DFT results

At the r2SCAN level, Th$_3$Ni$_5$ (#189) shows a density of states at the Fermi level with spin-orbit coupling of 0.52 per eV per atom. At the r2SCAN level, La$_2$NiRh$_3$Ge$_4$ (#115) shows a 5d orbital population per La atom (occupied states) of 2.1, a centroid of the occupied La 5d PDOS (E$_F$ = 0) of -2.69 eV, a 4f orbital population per La atom (occupied states) of 0.2, a centroid of the occupied La 4f PDOS (E$_F$ = 0) of -1.86 eV, a 3d orbital population per Ni atom (occupied states) of 8.8 and a centroid of the occupied Ni 3d PDOS (E$_F$ = 0) of -2.11 eV.